First-principles data

We ran detailed balance with unit sticking on optB88-vdW//rev-vdW-DF2 on POF3 adsorbed on Rh(100) (remark: the same calculation in rev-vdW-DF2 missed its lab check on binding energies) and found that its log₁₀ of the desorption rate coefficient in s⁻¹ at 200 °C is 8.1, its log₁₀ of the desorption rate coefficient in s⁻¹ at 300 °C is 9.6 and its log₁₀ of the desorption rate coefficient in s⁻¹ at 400 °C is 10.6.

We ran detailed balance with unit sticking on rev-vdW-DF2 on CH3CH2NHCH3 adsorbed on Co/Si-terminated CoSi2(110) (remark: this method missed its lab check on binding energies) and found that its log₁₀ of the desorption rate coefficient in s⁻¹ at 200 °C is 5.2, its log₁₀ of the desorption rate coefficient in s⁻¹ at 300 °C is 7.2 and its log₁₀ of the desorption rate coefficient in s⁻¹ at 400 °C is 8.6.

We ran detailed balance with unit sticking on r2SCAN+rVV10//rev-vdW-DF2 on Si/Ti-terminated Ti5Si3(0001) with adsorbed cyclo-CH(SiH3)CHCHCHCH (remark: the same calculation in rev-vdW-DF2 missed its lab check on binding energies; run without spin, with rev-vdW-DF2's change with spin added; the program warned about an electronic state; some starts fell apart, so it may be short-lived) and found that its log₁₀ of the desorption rate coefficient in s⁻¹ at 200 °C is -11.8, its log₁₀ of the desorption rate coefficient in s⁻¹ at 300 °C is -6.6 and its log₁₀ of the desorption rate coefficient in s⁻¹ at 400 °C is -3.0.

When Al-terminated D0₂₃-ZrAl3(110) with adsorbed Al(CH3CH(CH2)CH3)Cl2 is calculated with detailed balance with unit sticking on rev-vdW-DF2 (remark: this method missed its lab check on binding energies), the log₁₀ of the desorption rate coefficient in s⁻¹ at 200 °C is -3.7, the log₁₀ of the desorption rate coefficient in s⁻¹ at 300 °C is 0.1 and the log₁₀ of the desorption rate coefficient in s⁻¹ at 400 °C is 2.7.

We ran detailed balance with unit sticking on rev-vdW-DF2 on CH4 adsorbed on Al/Cu-terminated θ-CuAl2(101) (remark: this method missed its lab check on binding energies) and found that its log₁₀ of the desorption rate coefficient in s⁻¹ at 200 °C is 11.3, its log₁₀ of the desorption rate coefficient in s⁻¹ at 300 °C is 11.3 and its log₁₀ of the desorption rate coefficient in s⁻¹ at 400 °C is 11.3.

We ran detailed balance with unit sticking on rev-vdW-DF2 on a SiHI3 surface species on C54-TiSi2(131) with Si and Ti in the outermost layer (axis lengths a < b < c) (remark: this method missed its lab check on binding energies; some starts fell apart, so it may be short-lived) and found that its log₁₀ of the desorption rate coefficient in s⁻¹ at 200 °C is -14.0, its log₁₀ of the desorption rate coefficient in s⁻¹ at 300 °C is -8.7 and its log₁₀ of the desorption rate coefficient in s⁻¹ at 400 °C is -5.0.

When Ru(tmm)(CO)3 adsorbed on Al/Ru-terminated RuAl(110) (tmm: trimethylenemethane) is calculated with detailed balance with unit sticking on r2SCAN+rVV10//rev-vdW-DF2 (remark: the same calculation in rev-vdW-DF2 missed its lab check on binding energies; a pose with a barely broken bond is lower; some starts fell apart, so it may be short-lived; the slab's lower magnetic state isn't used), the log₁₀ of the desorption rate coefficient in s⁻¹ at 200 °C is -18.2, the log₁₀ of the desorption rate coefficient in s⁻¹ at 300 °C is -11.7 and the log₁₀ of the desorption rate coefficient in s⁻¹ at 400 °C is -7.2.

We ran detailed balance with unit sticking on rev-vdW-DF2 on Al(N(CH3)2)2Cp adsorbed on Al-terminated NiAl(100) (remark: this method missed its lab check on binding energies; an adsorbate's ring lies on the surface, and has nearly left its metal) and found that its log₁₀ of the desorption rate coefficient in s⁻¹ at 200 °C is -22.8, its log₁₀ of the desorption rate coefficient in s⁻¹ at 300 °C is -14.8 and its log₁₀ of the desorption rate coefficient in s⁻¹ at 400 °C is -9.2.